Computed values

Compound; Space group; Case; Functional; Remark; Result
orthorhombic Mo₂W₂PdPt₇; Pmm2; -; PBEsol; -; volume 14.9 Å³ per atom
In5GaAs4Sb2; P3m1; -; PBEsol; -; volume 29.4 Å³ per atom
cubic Mo₂CrMn; Fm-3m; -; SevenNet-l3i5 (machine-learned potential); -; energy of formation 0.04 eV per atom
tetragonal CrNi₂Al₃; P4/mmm; -; LDA; not the ground state; net moment 0.00 μB per atom
monoclinic MgHgZn₂TeSe₃; Cm; (001)-plane biaxial strain: +3%; HSE06; -; volume 27.4 Å³ per atom
hexagonal Ta₆CuP₂; P-62m; -; HSE06; -; energy of formation -0.42 eV per atom
trigonal Mg₂BeCd₃Te₆; P3m1; -; r2SCAN; -; "hole mass (harmonic mean over directions) 0.346 m_e; shear modulus (Hill average) 14.62 GPa; Young's modulus (Hill average) 39.22 GPa; elastic constant C11 60.98 GPa; elastic constant C12 30.84 GPa"
monoclinic La₂AlLuO₆; Pm; uniaxial ε_[001] = +2%, ε⊥ = 0; HSE06@PBE; -; calculated band gap 4.98 eV